Simulation summary

InGaSb2 in P3m1, at 2 GPa
functional: PBE
lowest zone-centre optic mode frequency (negative when imaginary): 28.17 cm⁻¹